Within GGA-PBE, the (110) surface of Pt2Pd4GeSi2 in Amm2 (6.9 Å film) is found to have a workfunction of 4.71 eV.

the TiNbSi4(010) surface in Amm2, No. 38 (t_film = 5.3 Å) was studied in GGA-PBEsol, where its workfunction equals 4.61 eV.

Within GGA-PBE, the PdNiGe2(010) surface in P21/m, No. 11 (t_film = 3.5 Å) is found to have a workfunction of 4.73 eV.

Within GGA-PBE, the (111) surface of AuGa2 in Fm-3m (10.7 Å film) is found to have a workfunction of 4.17 eV.

the La3ScIn2(10-10) surface in P-3m1, No. 164 (t_film = 19.2 Å) was studied in GGA-PBE, where its workfunction equals 3.23 eV.

Within r²SCAN, the Pd2AgSn2(11-20) surface in P3m1, No. 156 (t_film = 4.4 Å) is found to have a workfunction of 4.62 eV.

Within GGA-PBE, the (10-10) surface of TiS in P63/mmc (11.1 Å film) is found to have a workfunction of 3.71 eV.

Within DFT-LDA, the (001) surface of WIrO4 in P21/c (7.8 Å film) is found to have a workfunction of 5.68 eV.